Simulation summary

Within r2SCAN+rVV10, BaTeF (C2/m, No. 12) is found to have a vibrational free energy (50 K) of 23 meV/atom, a vibrational free energy (100 K) of 17 meV/atom, a vibrational free energy (200 K) of -9 meV/atom, a vibrational free energy (298 K) of -47 meV/atom, a vibrational free energy (600 K) of -205 meV/atom and a vibrational free energy (1000 K) of -475 meV/atom.

Within r2SCAN, trirutile-type Bi$_{2}$MgO$_{6}$ is found to have a mean linear thermal expansion at 300 K of 5.8 ppm/K, a mean linear thermal expansion from 300 to 1000 K of 7.5 ppm/K, a fully quasi harmonic thermal expansion at 300 K of 5.9 ppm/K, a mean Gruneisen parameter at 300 K of 0.92, a thermal pressure at 300 K of 2.3 MPa/K and a zero point swelling of 0.77 % of volume.